Within HISS+SOC, MoZrN₂ in #59 is found to have a calculated energy gap of 0.00 eV.
stannite Cu2CdSnS4 in I-42m (at 6 GPa) was studied in TASK, where its calculated energy gap equals 1.05 eV. In experiments on Cu2CdSnS4 (stannite, I-42m) at ambient pressure, the band gap is 1.29 eV (direct).
RuNbSi in #187 (lattice parameters set to NbRuGe values) was studied in HSE, where its calculated energy gap equals 0.00 eV. In the lab, unstrained RuNbSi (TiFeSi type, oI36, Ima2) shows a band gap of 0 eV (a metal, no gap).
Within DD-r2SCANH, W₂SrBaO₈ in #82 is found to have a calculated energy gap of 7.80 eV.
Within HSE, GaKMg₂S₄ in #121 is found to have a calculated energy gap of 3.83 eV.
ZnSr₃Ge₃Si₂ in #189 was studied in r²SCAN, where its calculated energy gap equals 0.00 eV.
Within DD-r2SCANH, MgRbSbBr₆ in #149 is found to have a calculated energy gap of 4.97 eV.
Within HSE12+SOC, VTiC in #31 is found to have a calculated energy gap of 0.00 eV.
Cd₇S₄Se₃ in #160 was studied in HSE, where its calculated energy gap equals 1.61 eV.
Within HSE, HfSnO₃ in #160 (initial space group R3m) is found to have a calculated energy gap of 3.74 eV.
InBNP in #156 (under 2.5 GPa) was studied in PBEsol0, where its calculated energy gap equals 1.47 eV.
Within DD-r2SCANH, Ga₂In₃Sc₃N₈ in #10 (biaxial ε_∥ = -2.4%, (010) plane) is found to have a calculated energy gap of 2.62 eV.